Relaxed structures from a DFT study of a Ge vacancy near the interface of pseudomorphic Si on Si0.75Ge0.25(001)

They can include metastable forms and reference structures, such as a clean host or a free molecule. Learned potentials proposed many of the starting structures, and made any amorphous part.

A periodic cell (Ge29Si210, charge -2), relaxed in r2SCAN:
239
Lattice="12.287 0 0 0 12.287 0 0 0 32.6992" pbc="T T T"
Si 7.985 0.618 0.699
Si 11.669 1.887 0.707
Si 3.062 3.076 0.725
Si 6.738 4.341 0.704
Ge 10.435 5.541 0.729
Si 1.841 6.761 0.723
Si 5.514 8.014 0.72
Ge 9.202 9.234 0.726
Ge 0.631 10.42 0.703
Si 4.305 11.686 0.725
Ge 0.01 0.044 2.097
Si 3.69 1.244 2.088
Ge 7.375 2.482 2.09
Si 11.07 3.688 2.117
Si 2.426 4.915 2.073
Si 6.156 6.184 2.066
Si 9.835 7.395 2.131
Si 1.235 8.578 2.119
Si 4.894 9.847 2.097
Si 8.547 11.097 2.096
Ge 4.281 5.578 3.45
Si 7.975 6.801 3.444
Si 1.876 0.642 3.472
Si 5.514 1.84 3.464
Si 9.243 3.084 3.48
Si 0.605 4.345 3.471
Si 11.679 7.995 3.485
Si 3.057 9.25 3.475
Si 6.724 10.475 3.464
Ge 10.396 11.701 3.501
Si 6.136 0.031 4.838
Si 3.64 7.423 4.849
Si 7.352 8.629 4.794
Si 11.064 9.83 4.834
Si 2.475 11.108 4.833
Si 9.803 1.283 4.892
Ge 1.217 2.485 4.871
Ge 4.909 3.688 4.877
Ge 8.604 4.952 4.851
Si 0.003 6.171 4.867
Si 7.95 0.684 6.216
Si 10.468 5.551 6.244
Si 1.835 6.799 6.238
Ge 5.52 8.004 6.212
Ge 9.203 9.212 6.202
Ge 0.605 10.505 6.231
Si 4.292 11.761 6.198
Si 11.634 1.875 6.265
Si 3.052 3.115 6.28
Si 6.761 4.328 6.258
Si 3.683 1.276 7.611
Si 7.356 2.498 7.611
Si 11.047 3.717 7.621
Si 2.447 4.965 7.614
Si 6.128 6.148 7.614
Si 9.801 7.358 7.598
Si 1.222 8.642 7.603
Ge 4.919 9.929 7.607
Ge 8.596 11.126 7.617
Si 12.258 0.069 7.654
Si 1.839 0.674 8.972
Si 5.514 1.917 8.974
Si 9.198 3.096 8.977
Si 0.606 4.343 8.973
Si 4.296 5.538 8.977
Si 7.971 6.757 8.952
Ge 11.643 8.037 8.98
Ge 3.037 9.317 9.031
Si 6.754 10.522 9.013
Si 10.427 11.748 9.041
Si 1.251 2.51 10.318
Si 8.553 4.928 10.314
Si 0.012 6.174 10.342
Ge 7.372 8.634 10.344
Ge 6.152 0.099 10.405
Si 9.746 1.287 10.404
Si 4.9 3.724 10.371
Ge 3.691 7.391 10.384
Si 11.035 9.9 10.387
Si 2.429 11.198 10.424
Ge 11.684 1.842 11.691
Si 3.048 3.103 11.722
Si 6.758 4.338 11.719
Ge 10.407 5.59 11.685
Si 1.813 6.769 11.735
Si 0.606 10.475 11.725
Si 5.544 8.02 11.763
Si 9.196 9.308 11.752
Si 7.921 0.783 11.877
Ge 4.268 11.88 11.879
Ge 11.059 3.716 13.112
Si 2.483 4.946 13.063
Si 6.122 6.161 13.078
Si 9.768 7.441 13.078
Si 1.25 8.628 13.057
Ge 4.922 9.884 13.144
Si 8.553 11.147 13.117
Si 12.281 12.272 13.101
Si 3.731 1.513 13.344
Si 7.162 2.617 13.293
Si 1.847 0.578 14.421
Si 9.158 3.139 14.429
Si 0.679 4.28 14.428
Si 4.396 5.253 14.419
Si 7.953 6.8 14.445
Ge 11.662 8.02 14.425
Si 10.429 11.689 14.442
Si 3.075 9.127 14.474
Si 6.731 10.626 14.537
Si 5.19 2.819 15.14
Si 3.749 7.203 15.735
Si 6.029 0.282 15.816
Ge 9.77 1.256 15.814
Ge 1.238 2.407 15.835
Si 8.589 4.944 15.813
Ge 0.034 6.11 15.815
Si 7.351 8.674 15.789
Si 11.043 9.867 15.819
Si 2.476 11.017 15.793
Si 6.685 4.085 16.925
Si 3.298 2.935 16.95
Si 5.539 7.916 17.114
Si 0.629 10.425 17.148
Si 7.921 0.567 17.19
Si 11.649 1.824 17.191
Si 10.435 5.5 17.167
Si 1.931 6.699 17.154
Si 9.211 9.198 17.156
Si 4.324 11.627 17.152
Si 2.567 4.777 18.384
Si 6.144 5.984 18.358
Si 3.684 1.18 18.488
Si 7.389 2.445 18.492
Si 11.06 3.665 18.526
Si 9.835 7.345 18.499
Si 1.258 8.556 18.481
Si 4.916 9.76 18.477
Si 8.598 11.025 18.515
Si 0.003 12.258 18.517
Si 5.538 1.804 19.832
Si 0.687 4.25 19.789
Si 4.33 5.466 19.797
Si 7.96 6.672 19.781
Si 11.694 7.948 19.837
Si 3.083 9.176 19.85
Si 6.751 10.389 19.844
Si 1.854 0.585 19.857
Si 9.217 3.04 19.866
Si 10.447 11.633 19.861
Si 9.837 1.195 21.211
Si 1.238 2.429 21.2
Si 4.928 3.646 21.189
Si 8.606 4.885 21.198
Si 0.042 6.092 21.164
Si 3.702 7.312 21.17
Si 7.366 8.526 21.165
Si 11.074 9.787 21.201
Si 2.466 11.023 21.202
Si 6.148 12.249 21.191
Si 10.469 5.497 22.529
Si 1.862 6.721 22.541
Si 5.532 7.941 22.54
Si 9.214 9.161 22.53
Si 7.989 0.575 22.553
Si 11.682 1.818 22.557
Si 3.083 3.047 22.55
Si 6.763 4.268 22.552
Si 0.624 10.411 22.559
Si 4.308 11.644 22.553
Si 3.692 1.203 23.907
Si 7.378 2.425 23.906
Si 11.064 3.662 23.907
Si 2.465 4.887 23.908
Si 6.149 6.111 23.908
Si 9.848 7.336 23.896
Si 1.242 8.566 23.904
Si 4.923 9.794 23.897
Si 8.606 11.014 23.895
Si 0.009 12.261 23.91
Si 1.848 0.597 25.265
Si 5.533 1.821 25.263
Si 9.218 3.049 25.261
Si 0.618 4.283 25.264
Si 4.305 5.508 25.265
Si 7.999 6.731 25.255
Si 11.681 7.964 25.259
Si 3.08 9.193 25.259
Si 6.762 10.415 25.257
Si 10.446 11.646 25.257
Si 9.832 1.208 26.617
Si 1.232 2.443 26.621
Si 4.918 3.666 26.62
Si 8.602 4.892 26.62
Si 0.003 6.126 26.623
Si 3.692 7.354 26.618
Si 7.383 8.577 26.614
Si 11.066 9.811 26.617
Si 2.465 11.041 26.616
Si 6.147 12.264 26.615
Si 7.984 0.602 27.973
Si 11.674 1.834 27.977
Si 3.074 3.064 27.977
Si 6.756 4.287 27.978
Si 10.442 5.515 27.976
Si 1.846 6.751 27.975
Si 5.535 7.972 27.969
Si 9.22 9.206 27.974
Si 0.62 10.435 27.972
Si 4.302 11.662 27.976
Si 3.688 1.224 29.335
Si 7.368 2.446 29.335
Si 11.058 3.679 29.34
Si 2.46 4.912 29.332
Si 6.138 6.133 29.332
Si 9.826 7.362 29.329
Si 1.234 8.598 29.332
Si 4.922 9.817 29.324
Si 8.603 11.054 29.333
Si 0.007 12.281 29.33
Si 1.845 0.617 30.692
Si 5.524 1.846 30.701
Si 9.207 3.069 30.692
Si 0.619 4.306 30.69
Si 4.294 5.533 30.698
Si 7.975 6.76 30.684
Si 11.671 7.984 30.677
Si 3.082 9.212 30.687
Si 6.754 10.446 30.686
Si 10.448 11.682 30.685
Si 8.573 4.917 32.035
Si 0.017 6.159 32.042
Si 7.341 8.6 32.039
Si 11.054 9.831 32.017
Si 2.494 11.067 32.035
Si 6.143 0.001 32.053
Si 9.833 1.235 32.056
Si 1.231 2.466 32.05
Si 4.901 3.693 32.06
Si 3.681 7.378 32.063

A periodic cell (Ge29Si210), relaxed in r2SCAN:
239
Lattice="12.287 0 0 0 12.287 0 0 0 32.6992" pbc="T T T"
Si 7.988 0.604 0.699
Si 11.671 1.872 0.703
Si 3.066 3.062 0.722
Si 6.743 4.329 0.702
Ge 10.441 5.529 0.726
Si 1.847 6.748 0.722
Si 5.521 8 0.723
Ge 9.206 9.22 0.727
Ge 0.634 10.405 0.703
Si 4.308 11.672 0.726
Ge 0.012 0.026 2.092
Si 3.692 1.227 2.086
Ge 7.379 2.467 2.088
Si 11.073 3.67 2.11
Si 2.432 4.897 2.069
Si 6.167 6.166 2.068
Si 9.843 7.379 2.13
Si 1.241 8.56 2.118
Si 4.899 9.831 2.1
Si 8.55 11.081 2.096
Ge 4.291 5.551 3.443
Si 7.992 6.772 3.449
Si 1.878 0.616 3.467
Si 5.521 1.815 3.459
Si 9.251 3.06 3.476
Si 0.61 4.316 3.462
Si 11.689 7.97 3.485
Si 3.062 9.224 3.477
Si 6.732 10.449 3.466
Ge 10.403 11.678 3.498
Si 6.143 0.006 4.834
Si 3.647 7.389 4.844
Si 7.363 8.597 4.794
Si 11.073 9.806 4.83
Si 2.478 11.083 4.83
Si 9.813 1.26 4.889
Ge 1.221 2.456 4.864
Ge 4.918 3.66 4.871
Ge 8.624 4.918 4.859
Si 0.009 6.133 4.858
Si 7.961 0.654 6.209
Si 1.841 6.745 6.223
Ge 5.531 7.959 6.206
Ge 9.22 9.17 6.199
Ge 0.609 10.48 6.232
Si 4.298 11.728 6.191
Si 11.643 1.845 6.266
Si 3.061 3.074 6.269
Si 6.773 4.29 6.252
Si 10.495 5.504 6.26
Si 3.691 1.239 7.607
Si 7.371 2.463 7.608
Si 2.455 4.912 7.609
Si 6.136 6.1 7.613
Si 9.817 7.313 7.599
Si 1.219 8.587 7.565
Ge 4.931 9.889 7.587
Ge 8.617 11.092 7.598
Si 12.262 0.049 7.662
Si 11.084 3.669 7.656
Si 7.978 6.712 8.946
Si 1.855 0.639 8.98
Si 5.528 1.874 8.965
Si 9.207 3.061 8.986
Si 0.662 4.275 9.021
Si 4.3 5.47 8.969
Ge 11.663 7.991 8.971
Ge 3.037 9.235 8.973
Si 6.776 10.479 8.98
Si 10.428 11.718 9.044
Si 8.571 4.894 10.324
Si 0.037 6.13 10.339
Ge 3.689 7.325 10.346
Ge 7.389 8.6 10.315
Si 2.395 11.089 10.346
Ge 6.171 0.046 10.372
Si 9.746 1.261 10.421
Si 1.335 2.442 10.411
Si 4.919 3.664 10.38
Si 11.043 9.859 10.366
Ge 11.695 1.813 11.708
Si 6.752 4.317 11.726
Ge 10.422 5.577 11.676
Si 1.84 6.709 11.733
Si 5.55 7.951 11.692
Si 9.208 9.277 11.722
Si 0.607 10.426 11.712
Ge 4.263 11.675 11.737
Si 7.892 0.745 11.898
Si 3.2 2.976 11.867
Si 1.252 8.582 13.046
Ge 11.056 3.708 13.101
Si 2.502 4.882 13.086
Si 6.159 6.165 13.055
Si 9.786 7.429 13.062
Ge 4.918 9.762 13.079
Si 8.573 11.105 13.094
Si 0.013 12.236 13.092
Si 3.863 1.106 13.341
Si 7.174 2.633 13.315
Si 1.864 0.532 14.442
Si 0.666 4.287 14.435
Si 4.346 5.526 14.418
Si 7.979 6.788 14.432
Ge 11.661 8.019 14.423
Si 6.746 10.464 14.448
Si 10.437 11.675 14.432
Si 9.162 3.149 14.459
Si 3.049 9.167 14.455
Si 5.168 3.619 15.537
Si 5.889 0.065 15.565
Ge 9.779 1.255 15.79
Ge 1.268 2.416 15.797
Si 8.637 4.983 15.821
Ge 0.039 6.128 15.819
Si 3.708 7.347 15.798
Si 7.361 8.618 15.796
Si 11.025 9.861 15.816
Si 2.409 10.993 15.818
Si 7.796 0.651 17.013
Si 3.263 3.025 17.002
Si 6.782 4.324 17.11
Si 5.533 7.989 17.143
Si 4.267 11.639 17.117
Si 11.664 1.844 17.178
Si 10.455 5.544 17.189
Si 1.902 6.748 17.179
Si 9.189 9.229 17.151
Si 0.579 10.424 17.172
Si 2.549 4.856 18.43
Si 8.512 11.104 18.426
Si 3.707 1.218 18.461
Si 7.352 2.466 18.462
Si 11.063 3.686 18.517
Si 6.144 6.145 18.486
Si 9.83 7.393 18.514
Si 1.231 8.588 18.515
Si 4.908 9.823 18.492
Si 12.272 12.284 18.511
Si 1.85 0.626 19.83
Si 5.529 1.841 19.838
Si 9.202 3.058 19.837
Si 0.667 4.282 19.808
Si 4.317 5.518 19.846
Si 7.986 6.755 19.848
Si 6.741 10.449 19.843
Si 10.387 11.687 19.809
Si 11.675 7.985 19.863
Si 3.069 9.22 19.854
Si 6.14 0.004 21.202
Si 9.816 1.226 21.2
Si 1.236 2.456 21.198
Si 4.92 3.678 21.204
Si 8.598 4.905 21.194
Si 0.025 6.126 21.181
Si 3.687 7.367 21.195
Si 7.366 8.602 21.196
Si 11.033 9.845 21.181
Si 2.458 11.072 21.196
Si 11.67 1.842 22.546
Si 10.457 5.513 22.535
Si 0.599 10.46 22.537
Si 7.981 0.61 22.56
Si 3.074 3.073 22.558
Si 6.76 4.295 22.559
Si 1.845 6.758 22.553
Si 5.527 7.985 22.552
Si 9.21 9.213 22.552
Si 4.298 11.679 22.557
Si 12.283 0.005 23.909
Si 3.684 1.232 23.915
Si 7.372 2.453 23.916
Si 11.059 3.681 23.908
Si 2.458 4.916 23.912
Si 6.145 6.142 23.909
Si 9.837 7.362 23.894
Si 1.219 8.61 23.894
Si 4.911 9.83 23.907
Si 8.598 11.054 23.913
Si 1.839 0.618 25.267
Si 5.528 1.842 25.27
Si 9.216 3.068 25.267
Si 0.613 4.301 25.265
Si 4.301 5.529 25.265
Si 7.993 6.753 25.258
Si 11.671 7.987 25.258
Si 3.064 9.22 25.256
Si 6.754 10.441 25.266
Si 10.442 11.673 25.267
Si 9.829 1.228 26.627
Si 1.227 2.461 26.624
Si 4.914 3.686 26.622
Si 8.6 4.911 26.621
Si 12.285 6.145 26.62
Si 3.682 7.376 26.613
Si 7.376 8.596 26.616
Si 11.058 9.828 26.62
Si 2.455 11.061 26.619
Si 6.14 12.285 26.624
Si 7.982 0.613 27.98
Si 11.673 1.846 27.982
Si 3.073 3.074 27.979
Si 6.755 4.298 27.979
Si 10.441 5.527 27.977
Si 1.843 6.761 27.974
Si 5.529 7.984 27.967
Si 9.215 9.216 27.977
Si 0.615 10.444 27.975
Si 4.296 11.673 27.979
Si 0.005 0 29.332
Si 3.686 1.232 29.337
Si 7.366 2.455 29.338
Si 11.057 3.689 29.342
Si 2.458 4.92 29.332
Si 6.134 6.142 29.33
Si 9.823 7.37 29.33
Si 1.232 8.603 29.332
Si 4.918 9.825 29.325
Si 8.6 11.06 29.336
Si 1.845 0.614 30.694
Si 5.525 1.844 30.702
Si 9.209 3.069 30.693
Si 0.621 4.306 30.691
Si 4.295 5.532 30.698
Si 7.974 6.761 30.683
Si 11.671 7.982 30.677
Si 3.083 9.209 30.688
Si 6.753 10.445 30.688
Si 10.448 11.68 30.686
Si 1.231 2.461 32.049
Si 8.574 4.914 32.034
Si 0.02 6.156 32.041
Si 7.342 8.595 32.041
Si 11.055 9.826 32.017
Si 2.495 11.061 32.036
Si 9.833 1.23 32.054
Si 4.903 3.689 32.059
Si 3.685 7.372 32.064
Si 6.143 12.284 32.054

A periodic cell (Ge29Si210, charge -1, net moment 1 μB), relaxed in r2SCAN:
239
Lattice="12.287 0 0 0 12.287 0 0 0 32.6992" pbc="T T T"
Si 7.988 0.61 0.7
Si 11.67 1.881 0.709
Si 3.063 3.067 0.722
Si 6.741 4.332 0.706
Ge 10.437 5.534 0.732
Si 1.842 6.753 0.722
Si 5.518 8.002 0.72
Ge 9.203 9.226 0.729
Ge 0.63 10.412 0.704
Si 4.305 11.677 0.724
Ge 0.015 0.035 2.096
Si 3.695 1.234 2.085
Ge 7.383 2.472 2.094
Si 11.077 3.68 2.121
Si 2.432 4.905 2.07
Si 6.165 6.172 2.068
Si 9.843 7.387 2.134
Si 1.241 8.569 2.117
Si 4.902 9.836 2.093
Si 8.556 11.09 2.098
Ge 4.29 5.558 3.445
Si 7.989 6.781 3.448
Si 1.885 0.626 3.468
Si 5.523 1.823 3.462
Si 9.256 3.065 3.485
Si 0.618 4.334 3.472
Si 11.691 7.985 3.487
Si 3.069 9.232 3.469
Si 6.734 10.461 3.46
Ge 10.408 11.688 3.506
Si 6.148 0.015 4.836
Si 3.65 7.402 4.842
Si 7.365 8.613 4.786
Si 11.085 9.82 4.84
Si 2.498 11.091 4.822
Si 9.823 1.266 4.903
Ge 1.232 2.469 4.866
Ge 4.92 3.669 4.872
Ge 8.625 4.93 4.858
Si 0.023 6.161 4.868
Si 7.963 0.66 6.216
Si 10.501 5.52 6.249
Si 1.856 6.782 6.245
Ge 5.532 7.98 6.197
Ge 9.218 9.187 6.194
Ge 0.643 10.487 6.229
Si 4.306 11.742 6.197
Si 11.664 1.852 6.274
Si 3.067 3.088 6.277
Si 6.775 4.3 6.253
Si 3.702 1.255 7.617
Si 7.366 2.47 7.611
Si 11.096 3.691 7.638
Si 2.459 4.934 7.609
Si 6.14 6.125 7.596
Si 9.823 7.332 7.585
Si 1.258 8.632 7.612
Ge 4.929 9.899 7.592
Ge 8.612 11.097 7.61
Si 0.04 0.05 7.656
Si 7.986 6.724 8.927
Si 1.892 0.67 9.026
Si 5.527 1.888 8.983
Si 9.224 3.068 8.954
Si 0.665 4.289 9.019
Si 4.308 5.508 8.952
Ge 11.672 8.004 8.962
Si 6.757 10.482 8.997
Si 10.488 11.695 8.985
Ge 3.069 9.328 9.06
Si 9.85 1.238 10.314
Si 8.57 4.899 10.293
Si 0.031 6.143 10.329
Ge 7.386 8.59 10.322
Ge 6.12 0.036 10.398
Si 1.389 2.498 10.432
Si 4.875 3.699 10.36
Ge 3.695 7.353 10.353
Si 11.074 9.866 10.36
Si 2.507 11.218 10.499
Si 8.04 0.632 11.695
Ge 11.729 1.824 11.676
Si 6.75 4.29 11.66
Ge 10.417 5.561 11.66
Si 1.816 6.766 11.719
Si 5.556 7.928 11.723
Si 9.231 9.249 11.708
Si 0.631 10.467 11.713
Si 3.22 3.013 11.912
Ge 4.317 11.949 12.09
Si 7.281 2.429 13.01
Si 2.447 4.924 13.024
Si 1.242 8.619 13.044
Ge 11.009 3.677 13.085
Si 6.134 6.095 13.065
Si 9.777 7.4 13.053
Ge 4.923 9.785 13.075
Si 8.586 11.066 13.064
Si 12.279 12.252 13.088
Si 5.236 1.71 14.036
Si 1.849 0.535 14.389
Si 9.096 3.068 14.412
Si 0.629 4.286 14.397
Si 4.267 5.507 14.412
Si 7.958 6.751 14.419
Ge 11.65 8.008 14.408
Si 3.057 9.162 14.449
Si 6.771 10.422 14.45
Si 10.424 11.651 14.418
Si 6.021 0.029 15.642
Si 4.845 3.557 15.618
Ge 9.762 1.219 15.78
Ge 1.226 2.405 15.753
Si 8.548 4.904 15.775
Ge 12.278 6.104 15.806
Si 3.672 7.332 15.793
Si 7.367 8.584 15.792
Si 11.024 9.847 15.808
Si 2.433 11.017 15.771
Si 6.674 4.232 17.049
Si 7.854 0.596 17.088
Si 3.086 3.048 17.118
Si 5.511 7.97 17.132
Si 0.59 10.431 17.142
Si 4.275 11.651 17.102
Si 11.636 1.826 17.154
Si 10.386 5.492 17.152
Si 1.854 6.738 17.174
Si 9.192 9.195 17.151
Si 6.098 6.089 18.446
Si 3.666 1.202 18.475
Si 7.318 2.439 18.462
Si 11.023 3.664 18.504
Si 2.449 4.877 18.493
Si 9.802 7.347 18.499
Si 1.206 8.586 18.501
Si 4.889 9.818 18.477
Si 8.531 11.053 18.462
Si 12.257 12.271 18.495
Si 1.821 0.603 19.839
Si 5.496 1.824 19.841
Si 9.167 3.044 19.833
Si 0.593 4.279 19.842
Si 4.28 5.507 19.847
Si 7.943 6.718 19.822
Si 11.647 7.963 19.849
Si 3.051 9.208 19.844
Si 6.721 10.424 19.845
Si 10.392 11.661 19.822
Si 9.794 1.21 21.193
Si 1.205 2.441 21.2
Si 4.892 3.667 21.203
Si 8.569 4.891 21.192
Si 12.269 6.123 21.201
Si 3.665 7.359 21.194
Si 7.338 8.57 21.185
Si 11.019 9.817 21.184
Si 2.433 11.049 21.199
Si 6.117 12.271 21.199
Si 11.643 1.828 22.548
Si 10.419 5.509 22.546
Si 9.183 9.192 22.543
Si 0.581 10.435 22.543
Si 7.959 0.596 22.556
Si 3.047 3.061 22.556
Si 6.734 4.283 22.557
Si 1.823 6.746 22.553
Si 5.504 7.971 22.554
Si 4.275 11.663 22.556
Si 3.664 1.22 23.912
Si 7.353 2.442 23.913
Si 11.036 3.672 23.908
Si 2.438 4.906 23.911
Si 6.123 6.13 23.91
Si 9.809 7.356 23.903
Si 1.204 8.594 23.903
Si 4.894 9.819 23.908
Si 8.577 11.039 23.907
Si 12.262 12.276 23.907
Si 1.819 0.608 25.264
Si 5.509 1.833 25.267
Si 9.196 3.059 25.267
Si 0.593 4.293 25.264
Si 4.282 5.52 25.266
Si 7.969 6.746 25.264
Si 11.651 7.977 25.261
Si 3.049 9.21 25.26
Si 6.736 10.433 25.266
Si 10.421 11.661 25.264
Si 9.813 1.22 26.625
Si 1.212 2.454 26.622
Si 4.9 3.679 26.622
Si 8.584 4.904 26.622
Si 12.27 6.137 26.621
Si 3.669 7.368 26.616
Si 7.359 8.592 26.62
Si 11.043 9.821 26.621
Si 2.441 11.054 26.619
Si 6.126 12.279 26.623
Si 7.969 0.609 27.979
Si 11.659 1.841 27.98
Si 3.059 3.069 27.978
Si 6.741 4.293 27.98
Si 10.427 5.522 27.978
Si 1.829 6.756 27.975
Si 5.515 7.98 27.971
Si 9.201 9.212 27.979
Si 0.601 10.44 27.975
Si 4.283 11.67 27.979
Si 12.282 -0.001 29.332
Si 3.676 1.23 29.338
Si 7.358 2.453 29.339
Si 11.048 3.685 29.342
Si 2.449 4.917 29.332
Si 6.126 6.139 29.333
Si 9.814 7.367 29.331
Si 1.222 8.601 29.333
Si 4.908 9.824 29.327
Si 8.591 11.059 29.337
Si 1.836 0.616 30.694
Si 5.517 1.845 30.702
Si 9.201 3.07 30.694
Si 0.612 4.306 30.692
Si 4.287 5.531 30.699
Si 7.968 6.759 30.685
Si 11.662 7.982 30.679
Si 3.073 9.21 30.689
Si 6.745 10.445 30.689
Si 10.44 11.682 30.688
Si 8.571 4.916 32.038
Si 0.014 6.157 32.043
Si 7.34 8.598 32.04
Si 11.051 9.829 32.018
Si 2.49 11.064 32.035
Si 6.14 -0.001 32.055
Si 9.831 1.235 32.057
Si 1.227 2.464 32.051
Si 4.9 3.691 32.061
Si 3.679 7.375 32.063

A periodic cell (Ge29Si210, charge -3, net moment 1 μB), relaxed in r2SCAN:
239
Lattice="12.287 0 0 0 12.287 0 0 0 32.6992" pbc="T T T"
Si 7.999 0.61 0.7
Si 11.68 1.879 0.707
Si 3.074 3.064 0.722
Si 6.751 4.33 0.705
Ge 10.449 5.532 0.73
Si 1.855 6.749 0.721
Si 5.53 8.001 0.72
Ge 9.214 9.225 0.728
Ge 0.641 10.409 0.702
Si 4.316 11.675 0.726
Ge 0.029 0.035 2.095
Si 3.71 1.233 2.087
Ge 7.399 2.473 2.095
Si 11.091 3.678 2.119
Si 2.446 4.901 2.07
Si 6.18 6.17 2.068
Si 9.857 7.387 2.132
Si 1.258 8.565 2.115
Si 4.917 9.835 2.095
Si 8.57 11.09 2.098
Ge 4.306 5.553 3.444
Si 8.007 6.779 3.447
Si 1.9 0.624 3.469
Si 5.539 1.821 3.464
Si 9.275 3.066 3.488
Si 0.631 4.33 3.472
Si 11.709 7.98 3.483
Si 3.084 9.229 3.469
Si 6.752 10.459 3.462
Ge 10.424 11.686 3.506
Si 6.169 0.013 4.838
Si 3.667 7.397 4.839
Si 7.389 8.61 4.785
Si 11.109 9.815 4.833
Si 2.515 11.088 4.823
Si 9.844 1.267 4.904
Ge 1.25 2.467 4.869
Ge 4.943 3.667 4.877
Ge 8.651 4.933 4.864
Si 0.037 6.157 4.867
Si 7.989 0.657 6.216
Si 1.869 6.777 6.239
Ge 5.554 7.973 6.19
Ge 9.25 9.178 6.188
Ge 0.661 10.486 6.231
Si 4.325 11.738 6.196
Si 11.683 1.852 6.28
Si 3.087 3.086 6.279
Si 6.803 4.299 6.258
Si 10.527 5.521 6.266
Si 3.727 1.253 7.616
Si 7.404 2.47 7.613
Si 2.478 4.936 7.605
Si 6.165 6.125 7.597
Si 9.848 7.335 7.602
Si 1.274 8.624 7.608
Ge 4.953 9.889 7.584
Ge 8.653 11.088 7.599
Si 0.058 0.05 7.663
Si 11.127 3.689 7.657
Si 4.327 5.512 8.942
Si 8.008 6.722 8.939
Si 1.915 0.666 9.024
Si 5.563 1.884 8.972
Si 9.257 3.063 8.976
Si 0.704 4.285 9.036
Ge 11.697 8.014 8.983
Ge 3.085 9.311 9.044
Si 6.8 10.463 8.965
Si 10.509 11.7 9.001
Ge 6.194 0.013 10.343
Si 4.915 3.711 10.34
Si 8.585 4.896 10.309
Si 0.049 6.141 10.342
Ge 7.407 8.592 10.331
Si 9.882 1.235 10.351
Ge 3.712 7.348 10.356
Si 11.108 9.885 10.391
Si 1.433 2.488 10.454
Si 2.54 11.198 10.472
Si 8.043 0.662 11.718
Ge 11.777 1.82 11.71
Si 6.766 4.274 11.677
Ge 10.431 5.558 11.673
Si 1.835 6.756 11.731
Si 5.565 7.939 11.732
Si 9.25 9.267 11.723
Si 0.679 10.498 11.742
Si 3.3 3.008 11.921
Ge 4.384 11.934 11.965
Si 7.078 2.368 13.041
Si 2.45 4.907 13.044
Ge 10.976 3.659 13.105
Si 6.126 6.09 13.066
Si 9.782 7.404 13.059
Si 1.266 8.624 13.052
Ge 4.949 9.813 13.073
Si 8.637 11.1 13.079
Si 0.193 0.03 13.159
Si 4.654 1.597 13.831
Si 2.159 0.68 14.444
Si 8.993 3.033 14.369
Si 0.613 4.268 14.414
Si 4.256 5.515 14.433
Si 7.951 6.749 14.417
Ge 11.659 8.021 14.41
Si 10.52 11.694 14.409
Si 3.067 9.211 14.459
Si 6.79 10.462 14.462
Si 5.915 0.069 15.578
Si 4.764 3.51 15.577
Ge 9.727 1.224 15.767
Ge 1.193 2.405 15.808
Si 8.516 4.88 15.756
Ge 12.268 6.105 15.803
Si 3.664 7.36 15.788
Si 7.356 8.592 15.78
Si 11.024 9.863 15.807
Si 2.424 11.054 15.801
Si 7.783 0.59 17.033
Si 6.617 4.204 17.005
Si 3.054 3.083 17.149
Si 10.359 5.486 17.135
Si 5.504 7.974 17.132
Si 9.179 9.204 17.138
Si 0.583 10.439 17.147
Si 4.277 11.632 17.126
Si 11.589 1.836 17.162
Si 1.844 6.751 17.172
Si 7.295 2.433 18.434
Si 6.081 6.073 18.422
Si 8.5 11.067 18.436
Si 3.651 1.207 18.47
Si 10.998 3.673 18.508
Si 2.43 4.901 18.516
Si 9.785 7.348 18.482
Si 1.193 8.593 18.502
Si 4.882 9.809 18.497
Si 12.231 12.279 18.496
Si 1.804 0.608 19.833
Si 5.484 1.825 19.833
Si 9.138 3.047 19.82
Si 0.57 4.291 19.848
Si 4.272 5.518 19.85
Si 7.924 6.713 19.804
Si 11.631 7.963 19.841
Si 6.717 10.422 19.846
Si 10.364 11.662 19.81
Si 3.038 9.204 19.851
Si 9.776 1.214 21.182
Si 1.191 2.446 21.196
Si 4.882 3.669 21.197
Si 8.552 4.893 21.184
Si 12.249 6.13 21.204
Si 3.656 7.361 21.203
Si 7.33 8.566 21.178
Si 11.001 9.819 21.174
Si 2.419 11.054 21.194
Si 6.107 12.275 21.194
Si 11.629 1.829 22.539
Si 10.401 5.51 22.544
Si 9.174 9.188 22.54
Si 0.567 10.435 22.535
Si 7.948 0.598 22.552
Si 3.037 3.063 22.551
Si 6.722 4.286 22.555
Si 1.811 6.746 22.554
Si 5.498 7.976 22.555
Si 4.265 11.666 22.551
Si 3.657 1.222 23.907
Si 7.345 2.445 23.909
Si 11.026 3.672 23.903
Si 2.429 4.906 23.909
Si 6.116 6.133 23.91
Si 9.8 7.356 23.904
Si 1.196 8.597 23.899
Si 4.888 9.824 23.905
Si 8.569 11.039 23.9
Si 12.252 12.278 23.899
Si 1.813 0.608 25.258
Si 5.503 1.835 25.264
Si 9.19 3.06 25.265
Si 0.586 4.291 25.261
Si 4.275 5.521 25.265
Si 7.962 6.747 25.265
Si 11.646 7.976 25.259
Si 3.044 9.211 25.257
Si 6.732 10.435 25.264
Si 10.415 11.66 25.259
Si 9.811 1.219 26.62
Si 1.209 2.453 26.618
Si 4.897 3.68 26.62
Si 8.582 4.904 26.621
Si 12.268 6.137 26.618
Si 3.666 7.37 26.614
Si 7.356 8.594 26.62
Si 11.04 9.822 26.617
Si 2.438 11.056 26.615
Si 6.125 12.281 26.62
Si 7.969 0.609 27.977
Si 11.658 1.84 27.977
Si 3.058 3.068 27.975
Si 6.74 4.293 27.978
Si 10.427 5.521 27.975
Si 1.829 6.756 27.973
Si 5.514 7.98 27.971
Si 9.201 9.212 27.977
Si 0.601 10.44 27.972
Si 4.282 11.67 27.976
Si 12.285 -0.001 29.331
Si 3.68 1.23 29.336
Si 7.361 2.453 29.337
Si 11.051 3.684 29.339
Si 2.453 4.917 29.33
Si 6.13 6.139 29.331
Si 9.818 7.367 29.329
Si 1.225 8.602 29.331
Si 4.91 9.825 29.326
Si 8.594 11.059 29.336
Si 1.842 0.614 30.692
Si 5.522 1.843 30.701
Si 9.206 3.069 30.693
Si 0.617 4.303 30.689
Si 4.293 5.529 30.697
Si 7.973 6.759 30.684
Si 11.668 7.981 30.677
Si 3.078 9.209 30.688
Si 6.75 10.445 30.688
Si 10.445 11.681 30.686
Si 1.236 2.463 32.048
Si 8.579 4.915 32.036
Si 0.024 6.155 32.04
Si 7.348 8.597 32.039
Si 11.059 9.828 32.015
Si 2.5 11.064 32.035
Si 6.149 0 32.055
Si 9.84 1.235 32.055
Si 4.909 3.69 32.06
Si 3.69 7.373 32.062
